Computed values

NiAl(110) surface carrying 4.3 adsorbed fluorine atoms per nm², with no adsorbates beforehand, 0.92 nm² surface cell; r2SCAN+rVV10 (remark: a rebuilt layer, which a real surface needn't reach; from a provisional projection); bond-averaged F-Al ICOHP for added F atoms with Al coordination number 2: -4.61 eV; average covalent bond order ICOBI between F and Al for newly added F bonded to 2 Al: 0.36
SiCl4 on a hydroxylated hexagonal La2O3(0001) slab with 10.0 surface OH per nm², undissociated, 0.83 molecules/nm²; HSE06-D3//r2SCAN+rVV10 (remark: not checked against measurements; one of several forms of this termination; the surface is metastable, as it has a lower form; at best metastable, as a reacted form is lower in r2SCAN+rVV10; a bond of the surface opens); adsorbate binding energy Eb (more negative = stronger binding): -2.87 eV
gallium zinc oxide (amorphous, 5 Ga per 1 Zn), O atom (bonded to 2 Ga and 1 Zn; 3.57 Å from the defect) at an O vacancy holding two H (charge 0; as two H on metals; the missing O was bonded to 2 Ga and 2 Zn; nearest metals Zn at 1.8 Å, Ga at 2.0 Å, Ga at 2.1 Å, Zn at 2.3 Å and Ga at 3.3 Å); DFT-r2SCAN (remark: such values missed their lab check; a learned potential made the glass); ¹⁷O quadrupole coupling constant (C_Q): 5.16 MHz; quadrupolar asymmetry parameter ηQ: 0.19
Zr–O bond scission in ZrF3-OZr(OH)3, a molecular model of ZrO2, via acidic hydrolysis with H3O⁺ in water, 3 more waters included explicitly, 1 mol dm⁻³ etchant, proceeds by hydrolysis; ωB97M-V/C-PCM//B3LYP-D4 (remark: this method missed its lab check; the metal has fewer neighbors than in many solids, so may react far more easily than its film; the metal may hold too few waters; ωB97M-V's barriers on metals are below measured ones; forms with a further bridge, which can be much lower, were left out); maximum Gibbs energy rise from the reactants or any minimum to a later transition state at 25 °C: 54.5 kJ mol⁻¹; log₁₀(k_TST/s⁻¹) per bond (25 °C, [etchant] = 1 M): 3.2
amorphous SiO2 with 4.1 OH/nm², reaction O-H* + MoCl5 → O-MoCl4* + HCl at a full inhibitor layer of tris(dimethylamino)(methyl)silane (bound by SiMe(NMe2)3 + H* → SiC5H15N2* + C2H7N; 1.4 per nm²), in-plane cell area 1.45 nm², pressure of the gas 10 Pa; transition-state theory on HSE06-D3(BJ)//r2SCAN+rVV10 (remark: not checked against measurements; from a constrained structure, not a true saddle; its electronic state is in doubt; one patch of a glass that a learned potential made; the adsorbed precursor is ionized, so this holds only at about one per cell; the slab has a lower form; with estimated vibrations); Arrhenius activation energy at 400 °C, relative to the adsorbed state: 0.54 eV; log10 of the first-order rate constant for reaction of the adsorbed species, in s⁻¹, at 400 °C: 8.2
CH3N(C)CH2CH2N(C)CH2(a) → CH3N(C)CH2CH2NC(a) + CH2(a), CoAl(110), Al/Co termination; RPBE//rev-vdW-DF2 (remark: not checked against measurements); reaction energy with each species adsorbed separately: -0.67 eV
outward B diffusion at Mo(110), 1.8 B atoms/nm², from the lowest-energy site at a depth of 2.15–4.3 Å to the lowest-energy site within 2.15 Å below the surface; r2SCAN+rVV10 on rescaled rev-vdW-DF2 geometries (remark: not checked against measurements); effective barrier for the overall process, ZPE not included: 1.07 eV
tetragonal (P42/nmc) HfO2 co-doped with 6.25 at.% Lu and 6.25 at.% Nb (cation basis), zero pressure, one Hf28Lu2Nb2O64 SQS; DFT (LDA) (remark: not checked against measurements); calculated band gap (counting any defect levels): 3.0 eV
free-standing (100) slab of polar orthorhombic (Pca21) ZrO2 with 6 cation layers, polar axis ∥ c, double-sided NH3 adsorption at 1 per 26 Å² per face; LDA on r2SCAN+rVV10 geometries (remark: not checked against measurements; sensitive to the arrangement of H); magnitude of the vacuum-level step across the film: 0.00 eV
HfSiO4 on Si(001), O atom (bonded to 2 Si at 1.64 to 1.65 Å with an angle of 141°; 4.1 Å from the defect's centre; 0.1 Å into the Si from the interface) at a Si dangling bond (backed by three Si) (charge 0; spin moment 1 μB; 0.7 Å into the Si from the interface) in a stack; DFT-HSE06 (remark: one small model of the interface); q_IAO(O) in the ground state: -0.90 e
amorphous Si3N4 with NH2 and NH surface densities of 4.3 and 4.3 nm⁻², respectively, Cl atom (in Cl3Hf; bonded to Hf; one of 3 alike) of the adsorbed product of the step N-H* + HfCl4 → N-HfCl3* + HCl, θ = 0.86 nm⁻²; r2SCAN ΔSCF on r2SCAN+rVV10 geometries (remark: not checked against measurements; one small patch, and a learned potential made the glass; the surface is metastable, as it has a lower form; the product may have lower forms); Cl 2p3/2 binding energy shift relative to Cl bonded to Hf in gas-phase HfCl4: -3.51 eV; initial-state component of the Cl 2p3/2 binding energy shift with respect to Cl bound to Hf in gaseous HfCl4: -2.38 eV; screening term in ΔEB(Cl 2p3/2) relative to Hf-bound Cl in HfCl4(g): -1.13 eV
zinc-blende SiGe, interstitial copper atom, an ordered alloy, charge +1, atom: Ge with 4 Si at 2.40 to 2.44 Å and 1 Cu at 2.80 Å, 2.8 Å from the defect; r2SCAN ΔSCF (remark: such values missed their lab check; one k-point can split like atoms by about 0.3 eV); Ge 2p core-level binding energy shift from the defect-free crystal: 0.36 eV; Ge 2p BE shift due to initial-state effects, relative to the perfect lattice: 0.38 eV; final-state relaxation contribution to the Ge 2p BE shift from the perfect-lattice value: -0.02 eV
adsorbate-free Cu(100) surface, ordered monolayer of the carboxylic acid C9H18O2 (R-COOH → RCOO* + ½ H2, R = octyl), packing density 4.51 molecules/nm², 2 per supercell; rev-vdW-DF2; N_gauche in the tails: 0 per cell; mean number of adsorbate–substrate bonds: 3 per molecule; mean bond length between adsorbate O and surface Cu: 2.10 Å
thermal ALD of Ru on Ru(10-15) from Ru(acac)2(CO)2, then O3, then H2, doses: 10 Pa for 2 s then 100 Pa for 10 s then 100 Pa for 10 s, with 5 s purges, acac: acetylacetonate; a mean-field microkinetic model on RPBE//rev-vdW-DF2 (worse than guessing on published processes) (remark: this model missed its lab check; every site acts as a step edge in the model; the precursor already loosens a ligand as it lands; the model has no sink for the precursor's carbon, so any that stays limits growth; no growth of Ru; that may be false, as this functional puts deposition too far uphill); net Ru atom uptake per ALD cycle at 100 °C: 0.00 atoms/nm²
uncoated Cu2O(111) substrate, ordered monolayer of the phosphonic acid C10H6F17O3P (R-PO(OH)2 → RPO3H* + H*, R = 1H,1H,2H,2H-perfluorodecyl, H* on a surface anion), packing density 3.23 molecules/nm², 1 per supercell; r2SCAN+rVV10 on rev-vdW-DF2 geometries (remark: not checked against measurements; a non-stoichiometric surface may be more stable; includes a rearrangement of the surface); monolayer formation energy per molecule from the uncoated substrate and the vapor (negative values favorable): -3.25 eV
reactant complex of the gas-phase protolysis Rh(Me-amd)(CO)2 + HCOOH → Rh(HCOO)(CO)2 + HMe-amd, singlet; HMe-amd: N,N'-dimethylacetamidine, Me-amd: N,N'-dimethylacetamidinate; PBE0-D3(BJ)//ωB97X-D3(BJ) (remark: not checked against measurements); enthalpy at 298 K with respect to the infinitely separated reactants: -47.7 kJ mol⁻¹